## plattnerite (PbO2), (001) biaxial strain, ε∥ = +3%, ε⊥ = 0
DFT (PBEsol) results
ΔE vs. the undeformed cell: 16.78 meV per atom
mean in-plane stress (negative in compression): 6.174 GPa

## orthorhombic Li2MgSiS4 (Aem2)
DFT (r2SCAN) results
calculated band-gap energy: 0.26 eV

## orthorhombic Ti2TaNbO8 (C222)
DFT-LDA results
DOS near EF (about ±0.4 eV): 0.711 states/eV per atom
electron spin polarization in an energy window around EF: 35.32 %
maximum local spin moment: 0.365 μ_B

## tetragonal GeSe2 (I-42d)
mBJ results
remark: doubtful
hole effective mass mh* harmonically averaged over directions: 0.675 m_0

## rhombohedral CoRuGe2Si2 (R-3m)
DFT (r2SCAN) results
volume per atom: 14.6 Å3/atom

## Ge2BiSbTe6 (Cm)
PET-MAD-S 1.6 (machine-learned potential) results
E_f: -0.09 eV/atom

## cubic CrMnBa2O6 (Fm-3m), under an applied pressure of 10 GPa
DFT (r2SCAN) results
volume per atom: 11.4 Å3/atom

## hexagonal AlNb2ZrC2 (P63/mmc)
SOGGA results
DOS near EF (about ±0.4 eV): 0.295 states/eV per atom